At the rev-vdW-DF2 level, Ru(cod) adsorbed on Ru(0001) (cod: 1,5-cyclooctadiene) (remark: this method missed its lab check) shows a formation energy, ΔE_form, using solid Ru, CH4 gas and H2 gas as references of 7.30 eV.
According to optB88-vdW//rev-vdW-DF2, cyclo[CH2CH2CH2CH2CH](ads) on NiAl(110), Al/Ni-terminated (remark: the same calculation in rev-vdW-DF2 missed its lab check) has a formation energy referenced to gas-phase CH4 and H2 of 3.96 eV.